Y5Ni10Al2 [Cm], (31-1) surface, no spin; r2SCAN meta-GGA; surface energy: 1.64 J/m2
monoclinic ZnGeO$_3$ [C2/c]; r2SCAN meta-GGA; bulk modulus: 103 GPa
orthorhombic SrY$_2$Se$_4$ [Pnma]; r²SCAN+rVV10; shear modulus: 29 GPa; Young's modulus: 74 GPa
orthorhombic ordered Sn$_{0.7}$Ge$_{0.3}$O$_2$ [Cmmm]; HSE06 hybrid DFT; calculated least direct gap: 2.87 eV; calculated band gap with spin-orbit coupling: 2.87 eV
rhombohedral Ba$_4$Al$_6$O$_{12}$(O$_2$) [R3m]; r2SCAN meta-GGA; net magnetic moment: 0.00 μB/atom
tetragonal CsAg$_2$S$_2$ [I4/mmm]; r2SCAN meta-GGA; formation energy: -0.51 eV/atom
cubic BaF2 [Fm-3m]; r2SCAN meta-GGA; bulk modulus: 61 GPa; vs experiment: bulk modulus 57 GPa (cubic, 293 K, polycrystal average from single-crystal data)
triclinic Hg$_2$SbF$_6$ [P$\bar{1}$]; HSE06 hybrid DFT; calculated band gap: 0.83 eV
trigonal GeSiTe$_3$ (0001) surface [P$\bar{3}$1m]; r²SCAN+rVV10; work function: 5.10 eV
orthorhombic BaHfSe$_3$ [Pnma]; r2SCAN meta-GGA; formation energy: -1.93 eV/atom
tetragonal LaMgGe (1 0 3) surface [P4/nmm]; r2SCAN meta-GGA; work function: 2.72 eV
tetragonal RbHfON [P4/nmm], face: (0 0 1); r²SCAN+rVV10, with faces that a learned potential relaxed and DFT didn't; formation energy of a 5 nm particle, from slabs that a learned potential relaxed and DFT didn't: -2.121 eV per atom
monoclinic Ta$_2$Te$_3$O$_{14}$ [P2$_1$/c]; HSE06 hybrid DFT; calculated band gap: 2.85 eV
CsCl-type IrGa (2 1 0) surface; r2SCAN meta-GGA; surface energy: 1.42 J/m2
cubic ordered CsMg$_{0.5}$Cd$_{0.5}$F$_3$ [Fm$\bar{3}$m]; r2SCAN meta-GGA; net magnetic moment: 0.00 μB/atom
Pt2Ga3Ge [Pn-3m]; r2SCAN meta-GGA; density: 10.58 g/cm³; energy above competing phases: 4 meV/atom; cohesive energy: 4.51 eV/atom; states at Fermi level: 0.42 per eV per atom
GaSn2Sb [I-42d], (001) surface; r2SCAN meta-GGA (remark: on the GaSb side of (001), nearest to Ga and Sb); barrier to splitting gaseous H2 in r2SCAN: 0.91 eV; transition-state energy for splitting H2 in r2SCAN: 0.91 eV
hexagonal Cu$_2$TiO$_3$ [P6$_3$/mmc]; HSE06 hybrid DFT; formation energy: -1.77 eV/atom
trigonal Au$_5$Bi$_2$Sb$_4$ (01$\bar{1}$1) surface [P$\bar{3}$m1]; DFT-LDA; work function: 4.68 eV
monoclinic Ca$_2$BiI [C2/c]; r2SCAN meta-GGA; volume: 35.4 Å³/atom
Pt4CuAl [Cmmm], (131) surface; DFT (PBEsol); surface energy: 1.81 J/m2
Cs3Y2I9 [P-3m1]; HSE06 hybrid DFT; calculated least direct gap: 3.79 eV
tetragonal Be$_7$C$_2$N$_2$ [P$\bar{4}$m2]; r2SCAN meta-GGA; bulk modulus: 210 GPa
orthorhombic Ba$_2$InSb$_2$F [P2$_1$2$_1$2$_1$]; r²SCAN+rVV10; net magnetic moment: 0.00 μB/atom